Calculated properties

Task: estimate the HSE06+D3(BJ) result for a neutral vacancy on the Ta sublattice in HfSe8SnTa2 in P2/m (supercell of 36 atoms).
Answer: average DOS within approximately ±0.4 eV of the Fermi level 0.117 states/eV per atom

Q: What does HSEsol give for the Ca2CdO3 (10-10) surface in P-3m1 (8.8 Å slab)?
A: The valence band maximum below the vacuum level is 4.08 eV.

Q: What does HSE06 hybrid DFT give for a neutral vacancy on the Cu sublattice in CuPt2Zn in R-3m (36-atom supercell, elemental reference states) (remark: doubtful: it includes the strain energy of another functional's geometry)?
A: The formation energy is 1.01 eV.

Task: estimate the HSE06 hybrid DFT result for the PdSiZr (10-10) surface in P-62m (17.1 Å slab).
Answer: E_vac − E_F 3.18 eV

Task: estimate the GGA-PBEsol result for a (010)-oriented slab of In2La3 (approximately 7 Å thick, with Al on the outermost In sites).
Answer: E_vac − E_F 3.91 eV

Q: What does GGA-PBEsol give for the (10-10) surface of Cs2LiCrBr6 in P-3m1 (19.3 Å film)?
A: The specific surface energy is 0.10 J/m2.

Task: estimate the r2SCAN meta-GGA result for a (110)-oriented slab of MgNi2Zr (approximately 9 Å thick, with Al on the outermost Mg sites).
Answer: average DOS within approximately ±0.2 eV of the Fermi level 0.640 states/eV per atom

Task: estimate the r2SCAN+rVV10 result for a substitutional Zr impurity at the Te site (6-fold site) in O9Te4 in R-3 (1 of 8 replaced).
Answer: total spin magnetic moment of the cell 2 μ_B and maximum spin magnetic moment on a single atom 0.157 μ_B

Q: What does MACE-MPA-0 (machine-learned potential) give for a substitutional In impurity at the Si site in Sb4SiTe7 in P-3m1 (1 of 4 replaced) (remark: doubtful: it includes the strain energy of another functional's geometry)?
A: The substitution energy E_sub is -0.98 eV.

Q: What does revTPSS give for a sheet of TiS3 in Cmcm (1 layer) (remark: doubtful: it includes the strain energy of another functional's geometry)?
A: The formation energy per atom is -1.04 eV per atom.

Q: What does DFT-LDA give for the (11-20) surface of CuSnSb in P3m1 (4.0 Å film) (remark: doubtful: it includes the strain energy of another functional's geometry)?
A: The specific surface energy is 0.73 J/m2.

Task: estimate the GGA-PBEsol result for ordered Cd0.25Mg0.625Zn0.125Te in Amm2.
Answer: electron effective mass 0.14 m0

Q: What does GGA-PBEsol give for the (110) surface of Ti4MoNi in P4/mmm (6.6 Å film)?
A: The specific surface energy is 2.07 J/m2.

Q: What does HSEsol give for YbRu2Ge2 in I4/mmm?
A: The theoretical band gap is 0.00 eV.

Task: estimate the r2SCAN meta-GGA result for Mg4Y5Zn in P4/mmm.
Answer: atomic volume 26.7 A^3/atom

Q: What does r2SCAN meta-GGA give for VFeMo6B8 in Cm (remark: doubtful: it includes the strain energy of another functional's geometry)?
A: The enthalpy of mixing ΔH_mix from the Pm end members VMo3B4 and FeMo3B4 is -0.386 meV per atom.

Task: estimate the rev-vdW-DF2 result for a substitutional Sn impurity at the Hf site in HfTe3 in P21/m (doped with 12.5% tin) (remark: doubtful).
Answer: average DOS within approximately ±0.4 eV of the Fermi level 0.422 states/eV per atom

Task: estimate the MACE-MPA-0 (machine-learned potential) result for neutral antisite Mn on the Si sublattice in MnPd5Si in P4/mmm (28-atom supercell, elemental reference states).
Answer: formation energy 2.79 eV

Q: What does MACE-MPA-0 (machine-learned potential) give for BLa2NiPd4Pt in I4mm?
A: The G_VRH is 21.34 GPa, the polycrystalline Young's modulus (Hill) is 60.39 GPa, the highest zone-center phonon frequency of the computed cell is 526.2 cm⁻¹, the enthalpy of mixing ΔH_mix from the I4/mmm end members La2Pt2Pd4B and La2Ni2Pd4B is 1.118 meV per atom and the Poisson's ratio from the Hill-averaged bulk and shear moduli is 0.415.

Q: What does GGA-PBEsol give for a substitutional Ni impurity at the Co site in AlCo2Si2 in P-3m1 (1 of 18 replaced)?
A: The substitution energy E_sub is 0.00 eV.

Task: estimate the GGA-PBEsol result for Bi substituting for Sn in Hf4NiSn in P4/mcc (1 in 4).
Answer: substitution energy E_sub 0.73 eV

Q: What does DFT-LDA give for InIr2Sc4 in R-3m?
A: The average DOS within approximately ±0.4 eV of the Fermi level is 0.627 states/eV per atom.

Q: What does HISS give for the NiRu3Y4 (100) surface in I4/mmm (11.9 Å slab)?
A: The E_vac − E_F is 3.46 eV.

Q: What does r2SCAN+D3(BJ) give for ordered NaInAs0.25P0.75 in P1 (remark: doubtful: it includes the strain energy of another functional's geometry)?
A: The formation energy per atom is -0.46 eV per atom.

Q: What does r2SCAN meta-GGA give for MgO3V in Cmcm?
A: The formation energy per atom is -2.86 eV per atom.

Task: estimate the r2SCAN meta-GGA result for the GaNbO4 (010) surface in Pnc2 (9.3 Å slab).
Answer: valence band maximum below the vacuum level 9.05 eV

Q: What does HSE12 give for the (10-10) surface of Sc6RuGa2 in P-62m (19.8 Å film)?
A: The E_vac − E_F is 3.23 eV.

Task: estimate the r2SCAN+rVV10 result for a substitutional Fe impurity at the Pt site in In5PtZr in P4/mmm (1 of 4 replaced) (remark: doubtful).
Answer: total spin magnetic moment of the cell 1.623 μ_B

Q: What does r2SCAN meta-GGA give for a neutral vacancy on the Ru sublattice in RuTi2 in Cmcm (supercell of 36 atoms)?
A: The average DOS within approximately ±0.4 eV of the Fermi level is 0.794 states/eV per atom.

Task: estimate the r2SCAN meta-GGA result for IrRh4V in Cmmm.
Answer: Debye temperature (elastic) 491.5 K

Task: estimate the r2SCAN meta-GGA result for Mo2VO6 in P42/mnm.
Answer: average DOS within approximately ±0.4 eV of the Fermi level 0.398 states/eV per atom, spin polarization around the Fermi energy 26.27 % and maximum spin magnetic moment on a single atom 1.190 μ_B

Q: What does PET-OMAD-S+D3(BJ) (machine-learned potential) give for an isolated sheet of Cl2HLa in R3m (3L)?
A: The cleavage energy E_cl is 0.36 J/m2.